Y-doped polar orthorhombic HfO₂ (Pca2₁) with Y on 6.25% of cation sites and charge-compensating vacancies on 1.56% of O sites, (001) layer biaxially strained by -3%, one Hf₃₀Y₂O₆₃ quasirandom cell, no configurational averaging | r2SCAN+rVV10 | effective coordination number of Y 6.3 | mean bond length of Y 2.229 Å | effective coordination number of Hf 6.7 | mean bond length of Hf 2.105 Å | effective coordination number of O 3.4 | mean bond length of O 2.108 Å
antipolar orthorhombic (Pbca) Hf0.5Zr0.5O2 with Y on 6.25% of the cation sites and compensating vacancies on 1.56% of the O sites, clamped to the polar phase's (111) plane at -3% biaxial strain, in its own lowest orientation, one quasi-random Hf15Zr15Y2O63 cell | r2SCAN+rVV10 | effective coordination number of Y 6.4 | mean bond length of Y 2.226 Å | effective coordination number of Hf 6.7 | mean bond length of Hf 2.111 Å | effective coordination number of Zr 6.7 | mean bond length of Zr 2.123 Å
polar orthorhombic (Pca21) ZrO₂ with Y on 6.25% of the cation sites and Ta on 6.25% of the cation sites, (001) layer biaxially strained by 0%, one Zr₂₈Y₂Ta₂O₆₄ quasirandom cell, no configurational averaging | r2SCAN+rVV10 | effective coordination number of Y 6.8 | mean bond length of Y 2.263 Å | effective coordination number of Zr 6.7 | mean bond length of Zr 2.146 Å | effective coordination number of Ta 6.6 | mean bond length of Ta 2.045 Å
Y-Ta co-doped m-Hf₀.₅Zr₀.₅O₂ (P21/c), 3.12 cat% Y and 3.12 cat% Ta, fully relaxed Hf₁₅Zr₁₅YTaO₆₄ supercell, one special quasi-random structure | r2SCAN+rVV10 | effective coordination number of Y 6.8 | mean bond length of Y 2.250 Å | effective coordination number of Hf 6.7 | mean bond length of Hf 2.128 Å | effective coordination number of Zr 6.7 | mean bond length of Zr 2.140 Å